Simulation summary

With r²SCAN+rVV10, we obtain for a (101)-oriented monoclinic GaAl2P3 surface in Cc, No. 9 a surface energy of 1.13 J/m².
With r²SCAN+rVV10, we obtain for the (100) surface of Dy3BiO3 in C2/m (remark: about 0.6 eV more on a face of like energy; 4f levels left out) a semilocal electron affinity of 2.36 eV and a semilocal ionisation energy of 2.80 eV.
With r2SCAN meta-GGA, we obtain for the (010) surface of CaCo3Si2 in Imma a surface energy of 1.91 J/m².
With HSE06 hybrid DFT, we obtain for orthorhombic MgInCrSe4 in Imma, No. 74 a theoretical band gap of 1.80 eV.
Calculations on monoclinic Tl2CdTe2 in P2_1/c, No. 14 with DD-RSH-CAM with spin-orbit coupling yield a theoretical band gap of 1.28 eV.
Calculations on the (21-31) surface of YRu3Si2 in P6/mmm with r2SCAN meta-GGA yield a work function of 4.44 eV.
Calculations on orthorhombic SrMg4Zn in Pmma, No. 51 with r2SCAN meta-GGA yield an energy of formation of -0.11 eV per atom.
Calculations on triclinic TiSn4O10 in P-1, No. 2 with HSE06 hybrid DFT yield a theoretical band gap of 3.78 eV.
Calculations on triclinic Cu8Ga7RuO16 in P1, No. 1 with r2SCAN meta-GGA (remark: the magnetic order is undecided) yield a net moment of 0.03 μB per atom.
Calculations on G-phase Mg6Ni16Si7 with r2SCAN meta-GGA yield a volume of 12.1 Å³ per atom.
With r²SCAN, Reuss's bound at 300 K, we obtain for orthorhombic Ta4Mo3Rh in Pmmm, No. 47 a Reuss bulk modulus at 300 K by r2SCAN of 239.5 GPa.
Calculations on tetragonal Au2TlBi2 in I4/mmm, No. 139 with r2SCAN meta-GGA yield an energy of formation of 0.06 eV per atom.